r2SCAN on HSE06 geometries gives the (C_O–Liᵢ) defect complex in m-hafnium dioxide (charge 0, spin 1/2, on the O site with 4 Hf at a mean 2.20 Å, about C1 symmetry, nucleus: O with 3 Hf at 2.04 to 2.15 Å, 2.9 Å from the atom with the most spin) (remark: in a test radical the isotropic part was over 25% off the all-electron value) an isotropic hyperfine parameter a for ¹⁷O of -11.0 MHz and an axial component of the ¹⁷O hyperfine tensor, (A∥ − A_iso)/2 of -4.99 MHz.

r2SCAN on HSE06 geometries predicts that the (C_Al–Ga_Al) defect complex in α-aluminium oxide (space group R3̄c, rhombohedral) (charge +2, spin 1/2, about C1 symmetry, nucleus: O with 3 Al at 1.86 to 2.02 Å, with the most spin) (remark: in a test radical the isotropic part was over 25% off the all-electron value) has an isotropic hyperfine parameter a for ¹⁷O of -86.5 MHz and an axial component of the ¹⁷O hyperfine tensor, (A∥ − A_iso)/2 of -105 MHz.